Computed values

Crystal	Space group	System	Theory	Distance from the N atom to its nearest neighbour, S (charge +2) [Å]	Distance from the N atom to its nearest neighbour, S (charge +1) [Å]	Distance from the N atom to its nearest neighbour, S (charge 0) [Å]	Distance from the N atom to its nearest neighbour, S (charge -1) [Å]
wurtzite CdS	P63mc, #186	point defect N_i	DD-RSH-CAM	1.67	1.55	1.65	1.72